Task: estimate the HSE06 result for Y on Hf's site near the interface of monoclinic HfO2(001) on amorphous SiO2 (0.9 Å into monoclinic HfO₂ from interface 2, site bonded to 7 O) (remark: one site in one model; a metastable level; this method missed its lab check).
Answer: vertical level above valence band of monoclinic HfO2 (charge 0 to -1) 3.14 eV, relaxation energy after the vertical transition (charge 0 to -1) 1.69 eV, vertical level above valence band of monoclinic HfO2 (charge -1 to 0) 0.19 eV, relaxation energy after the vertical transition (charge -1 to 0) 1.27 eV and mass-weighted displacement ΔQ between the charge states (0/-1) 3.5 amu^½ Å